First-principles data

a-InGaZnO₄ model prepared by cooling at 270 K/ps, O atom (bonded to 3 In at 2.04 to 2.08 Å), quenched sample no. 2, free of defects | HSE06 on r2SCAN geometries (remark: such values missed their lab check; a learned potential made the glass) | quadrupole coupling C_Q of ¹⁷O 4.86 MHz